Computed values

HfN6Zr5 [C2/m, #12], compare: mixture by RPBE against the same mixture relaxed again -> RPBE energy relative to the mixture of competing phases 13 meV atom⁻¹